r2SCAN+D4 gives monoclinic As2Te4Zr5 [C2/m] a ρ_calc of 6.77 g/cm^3, a formation energy ΔEcp relative to the most competing phases of -6 meV/atom and a DOS at the Fermi level of 0.56 per eV per atom.